bare β-Ga<sub>2</sub>O<sub>3</sub> (010) surface, F atom (bonded to Ga of the surface) of reacted hexafluorobutadiene (split into F (on Ga) and C4F5 (on Ga and O)), coverage 0.73 per nm² by PBEsol ΔSCF on r2SCAN+rVV10 geometries (remark: not checked against measurements; the surface is metastable, as it has a lower form; other products may be lower) → shift in F 1s binding energy relative to F–C in gaseous C<sub>4</sub>F<sub>6</sub> at 1.31 Å bond length -4.88 eV
Ce-doped cubic SrTiO<sub>3</sub> (Pm-3m) with 6.25% of the Sr sites substituted (1.0×10²¹ cm⁻³), periodic array of neutral dopants, at the undoped r2SCAN lattice, no spin-orbit coupling by r²SCAN (remark: not checked against measurements; forms that distort the whole host were lower) → host-core-aligned shift of the valence band maximum (VBM) with doping -0.062 eV, valence-band-edge spectral weight after doping 99 %, projection of the VBM state onto Ce 0.4 %, exchange splitting of the valence band maximum (minority minus majority spin) 0.000 eV, host-core-aligned shift of the conduction band minimum (CBM) with doping 0.059 eV, remaining spectral weight at the bottom of the conduction band 100 %
H-terminated Ge(110) except at the reaction site, reaction SiH2Br2(g) → SiH2Br* + Br* (dissociative adsorption) at two bonded surface atoms (bare Ge and bare Ge), 1.36 nm² cell by r2SCAN+rVV10 (remark: this method missed its lab check on barriers) → barrier height referenced to the adsorbed state 0.25 eV, apparent barrier referenced to separated reactants -0.19 eV, E<sub>a</sub>,rev 1.65 eV, effective energy barrier (largest climb from any state to any later state on the path) 0.25 eV
ZrSi<sub>2</sub> [No. 63], Ti impurity, rich limits set by the pure elements or spontaneous vacancies, ignoring other compounds by optB86b-vdW on r2SCAN geometries (remark: the same calculation in r2SCAN missed its lab check) → equilibrium activation energy for diffusion by the Zr vacancy mechanism, relative to its most stable site (Zr-rich limit) 9.22 eV, activation energy for Zr-vacancy-mediated diffusion at equilibrium under Si-rich conditions, referenced to the most stable site 6.27 eV